Calculated properties

## I-42m V3S(101) on P2/c InNbO4(010)
r2SCAN+rVV10 results
remark: this method failed a lab check: work of separation
ideal work of separation: 2.44 J/m2

## film of K(110) on ZrO₂(101) (tetragonal zirconia type)
r2SCAN+rVV10 results
remark: this method failed a lab check: a work of adhesion's change between two substrates
ideal work of separation: 0.38 J/m2
min(W_sep, 2γ_metal): 0.26 J/m2
angle of contact: 0 deg

## TaC(100)–ML WSSe (S side down) interface
r2SCAN+rVV10 results
unrelaxed work of separation W_sep: 0.610 J/m2
interlayer distance: 3.048 angstrom
contact work function: 3.619 eV
vacuum level change (sheet-covered minus bare surface): -0.068 eV

## Si0.65625Ge0.34375/Si on Ge(001)
HSE06 with spin–orbit coupling results
conduction-band offset (Si minus Si₀.₆₅₆₂₅Ge₀.₃₄₃₇₅): -0.287 eV
valence-band offset (Si₀.₆₅₆₂₅Ge₀.₃₄₃₇₅ minus Si): 0.166 eV
theoretical bandgap of Si₀.₆₅₆₂₅Ge₀.₃₄₃₇₅: 0.589 eV
theoretical bandgap of Si: 0.469 eV

## hexagonal GaN(112̄0) grown on orthorhombic La₃TaO₇(100)
r2SCAN+rVV10 with HSE06 band edges results
valence-band offset (GaN minus La₃TaO₇): 0.46 eV
conduction-band offset (GaN minus La₃TaO₇): -1.27 eV

## Pnma Fe3C(010) on P42/mnm GeO2(101)
r2SCAN+rVV10 results
shortest film–substrate distance: 1.87 angstrom
interfacial dipole energy: -0.97 eV

## X₁-La₂SiO₅(010)/paraelectric BaAl₂O₄(0001) interface
r2SCAN+rVV10 results
ideal work of separation: 1.81 J/m2
shortest film–substrate distance: 1.75 angstrom
interfacial dipole energy: -0.43 eV

## Fm-3m CoSi2(110) on Pnma YCrO3(100)
r2SCAN+rVV10 results
shortest film–substrate distance: 1.72 angstrom
interfacial dipole energy: 1.46 eV

## orthorhombic Zr₃N₄(100)/orthorhombic Ag₃AsS₄(110) interface
r2SCAN+rVV10 results
ideal work of separation: 1.25 J/m2
shortest film–substrate distance: 1.68 angstrom
interfacial dipole energy: -1.18 eV

## tetragonal CdZnTe₂(100) [zincblende (110)] with a bcc Ta(110) overlayer
r2SCAN+rVV10 with HSE06 band edges results
remark: this method failed a lab check: a barrier's change between two metals on one substrate
electron Schottky barrier: 0.05 eV
hole Schottky barrier: 1.48 eV

## Ti(112̄0)–ML MoSi₂N₄ interface
r2SCAN+rVV10 results
unrelaxed work of separation W_sep: 0.731 J/m2
interlayer distance: 2.426 angstrom
contact work function: 3.326 eV
vacuum level change (sheet-covered minus bare surface): 0.074 eV

## amorphous Si0.9Zn0.1O1.9 on GaN
r2SCAN results
remark: a learned potential made the glass
dielectric layer mass density: 2.321 g/cm3
electronic contribution to the insulator's dielectric constant: 2.149

## a-Tm₂O₃ in contact with ML MoSe₂
dielectric-dependent PBE0 results
remark: a learned potential made the glass; this method failed its lab check; 4f levels left out
theoretical dielectric film band gap (E_g): 5.657 eV

## Pm-3n Nb3Pt(100) on Ia-3d Y3Al5O12(100)
r2SCAN+rVV10 results
remark: this method failed a lab check: work of separation
ideal work of separation: 2.31 J/m2

## amorphous Y0.7Mg0.3O1.35 on GaN
r2SCAN with hybrid band edges results
remark: a learned potential made the glass; this method failed a lab check: barrier for electrons
conduction band offset (Y₀.₇Mg₀.₃O₁.₃₅ relative to GaN): 1.364 eV

## cubic ScF₃(100) grown on cubic SrTiO₃(100)
r2SCAN+rVV10 with HSE06 band edges results
valence-band offset (ScF₃ minus SrTiO₃): -3.43 eV
conduction-band offset (ScF₃ minus SrTiO₃): 2.02 eV

## cubic LaPb₃(110)/cubic SrTiO₃(110) interface
r2SCAN+rVV10 results
shortest film–substrate distance: 2.32 angstrom
interfacial dipole energy: -0.60 eV

## film of Au(111) on Ti-terminated aluminium diboride-type TiB₂(0001)
r2SCAN+rVV10 results
ideal work of separation: 4.63 J/m2
angle of contact: 0 deg
interfacial distance: 2.11 angstrom

## tetragonal NbPd₃(101)/rhombohedral GaF₃(011̄2) interface
r2SCAN+rVV10 results
shortest film–substrate distance: 2.14 angstrom
interfacial dipole energy: -3.62 eV

## VB₂ deposited on Si(100)
r2SCAN with HSE06 band edges results
remark: this method failed its lab check
electron Schottky barrier: 0.50 eV
hole Schottky barrier: 0.62 eV

## cubic TiC(100)/hexagonal VB₂(101̄2) interface
r2SCAN+rVV10 results
ideal work of separation: 4.05 J/m2
shortest film–substrate distance: 1.67 angstrom
work function difference (TiC minus VB₂): 0.71 eV

## hexagonal PtSn(101̄0)/orthorhombic Cu₃Sn(001) interface
r2SCAN+rVV10 results
ideal work of separation: 2.25 J/m2
shortest film–substrate distance: 2.74 angstrom
work function difference (PtSn minus Cu₃Sn): -0.12 eV

## cubic PtSn₂(110)/chalcopyrite AgAlTe₂(101) interface
r2SCAN+rVV10 results
shortest film–substrate distance: 2.69 angstrom
interfacial dipole energy: -0.14 eV

## bcc Mo(110)/hexagonal WS₂(0001) interface
r2SCAN+rVV10 results
remark: this method failed a lab check: work of separation
ideal work of separation: 1.42 J/m2